crystal  space group  method  calculated electronic band gap [eV]
KGaGe  #194  HSE06  0.74